At the HSE06-D3(BJ)//r2SCAN+rVV10 level, the reaction InCl(g) → InCl* (adsorption of a growth species) on adsorbate-free InP(001)-2×4 with mixed dimers (lateral cell size 2.77 nm²) (remark: not checked against measurements) shows an adsorption energy (negative if bound) of -1.55 eV.

At the BEEF-vdW on rescaled rev-vdW-DF2 geometries level, atomic F on the Ru(10-10) surface (1.4 F atoms/nm², most stable site) (remark: the same calculation in rev-vdW-DF2 missed its lab check on pure metals) shows an adsorption energy (F taken from gaseous HF minus ½ H2, negative if exothermic) of -0.63 eV.

At the BEEF-vdW on rescaled rev-vdW-DF2 geometries level, atomic sulfur on Ti(0001) (1.9 × 10¹⁴ S atoms/cm², lowest-energy position) (remark: the same calculation in rev-vdW-DF2 missed its lab check on pure metals; magnetic, but relaxed without spin) shows an adsorption energy (S taken from gaseous H2S minus H2, negative if exothermic) of -3.32 eV.

According to rev-vdW-DF2 on r2SCAN+rVV10 geometries, isolated HCl molecule on an unsupported h-BN monolayer containing a 13-atom pore (three rings around one B) with one H on each of the 9 rim atoms (remark: r2SCAN+rVV10 missed its lab check on the few such cases measured) has an adsorption energy (in its physisorption well, negative if bound) of -0.252 eV.

At the RPBE on rescaled rev-vdW-DF2 geometries level, atomic P on the stepped Rh(211) surface (1.4 P atoms/nm², most stable site) (remark: the same calculation in rev-vdW-DF2 missed its lab check on pure metals) shows an adsorption energy (P taken from gaseous PH3 minus 3/2 H2, negative if exothermic) of -2.41 eV.